Computed values

zinc blende AlN co-doped with 8.33% Be and 8.33% Si on the cation sites, σ = 0, single SQS configuration, Al40Be4Si4N48
functional: r2SCAN+rVV10
remark: not checked against measurements
energy relative to the wurtzite phase: 18.2 meV per formula unit

zinc blende ZnO with Li on 8.33% of the cation sites and Y on 8.33% of the cation sites, stress-free, one quasi-random Zn40Li4Y4O48 cell
functional: DFT (PBEsol)
remark: not checked against measurements
energy relative to the wurtzite phase: 13.8 meV per formula unit

rock salt AlN with Mg on 25% of the cation sites and W on 8.33% of the cation sites, stress-free, one quasi-random Al32Mg12W4N48 cell
functional: r2SCAN+rVV10
remark: this method missed its lab check
energy relative to the wurtzite phase: 62.6 meV per formula unit

rs-Al0.75Sc0.25N with 4.17 cation% Ca and 4.17 cation% Hf, σ = 0, single SQS configuration, Al32Sc12Hf2Ca2N48
functional: DFT (PBEsol)
remark: the same calculation in r2SCAN+rVV10 missed its lab check
energy relative to the wurtzite phase: 65.0 meV per formula unit

rock salt AlN with Ca on 8.33% of the cation sites and Sn on 8.33% of the cation sites, stress-free, one quasi-random Al40Ca4Sn4N48 cell
functional: DFT (PBEsol)
remark: the same calculation in r2SCAN+rVV10 missed its lab check
energy relative to the wurtzite phase: 250.2 meV per formula unit

zinc blende AlN co-doped with 8.33% Mg and 8.33% Ge on the cation sites, σ = 0, single SQS configuration, Al40Mg4Ge4N48
functional: DFT (PBEsol)
remark: not checked against measurements
energy relative to the wurtzite phase: 25.3 meV per formula unit

zinc blende GaN:As with As on 4.17% of anion sites, supercell of Ga48N46As2, σ_ij = 0 for all components
functional: r2SCAN meta-GGA
remark: not checked against measurements
energy relative to the wurtzite phase: 14.4 meV per formula unit

rock salt ZnO with Li on 4.17% of the cation sites and B on 4.17% of the cation sites, stress-free, one quasi-random Zn44Li2B2O48 cell
functional: DFT-LDA
remark: the same calculation in r2SCAN+rVV10 missed its lab check
energy relative to the wurtzite phase: 222.4 meV per formula unit

zinc blende BeO with Zn on 50% of the cation sites, stress-free, one quasi-random Be24Zn24O48 cell
functional: r2SCAN+rVV10
remark: not checked against measurements
energy relative to the wurtzite phase: 10.2 meV per formula unit

planar-constrained hexagonal h-ZnO doped with Ge on 4.17% of cation sites and charge-balanced by 4.17% cation vacancies, σ = 0, single SQS configuration, Zn44Ge2O48
functional: r2SCAN meta-GGA
remark: not checked against measurements
energy relative to the wurtzite phase: 90.7 meV per formula unit

planar-constrained hexagonal h-AlN with 4.17% of the cations replaced by In and 4.17% by Lu, σ = 0, single SQS configuration, Al44In2Lu2N48
functional: DFT-LDA
remark: not checked against measurements
energy relative to the wurtzite phase: 195.7 meV per formula unit

rock salt Zn0.67Mg0.33O with Na on 8.33% of the cation sites and compensating vacancies on 4.17% of the O sites, stress-free, one quasi-random Zn28Mg16Na4O46 cell
functional: r2SCAN+rVV10
remark: this method missed its lab check
energy relative to the wurtzite phase: -43.7 meV per formula unit

rocksalt-structured ZnS with substitutional Cd at a cation fraction of 50%, σ = 0, single SQS configuration, Zn24Cd24S48
functional: HSE06 on r2SCAN+rVV10 geometries
remark: the same calculation in r2SCAN+rVV10 missed its lab check
energy relative to the wurtzite phase: 415.4 meV per formula unit

zinc blende ZnO with Li on 8.33% of the cation sites and compensating vacancies on 4.17% of the O sites, stress-free, one quasi-random Zn44Li4O46 cell
functional: HSE06 on r2SCAN+rVV10 geometries
remark: not checked against measurements
energy relative to the wurtzite phase: 23.0 meV per formula unit

rocksalt-structured AlN with substitutional Sb at a cation fraction of 4.17%, σ = 0, single SQS configuration, Al46Sb2N48
functional: r2SCAN meta-GGA
remark: the same calculation in r2SCAN+rVV10 missed its lab check
energy relative to the wurtzite phase: 442.4 meV per formula unit

rock salt Zn0.67Mg0.33O with Se on 8.33% of the anion sites, stress-free, one quasi-random Zn32Mg16O44Se4 cell
functional: DFT-LDA
remark: the same calculation in r2SCAN+rVV10 missed its lab check
energy relative to the wurtzite phase: 157.1 meV per formula unit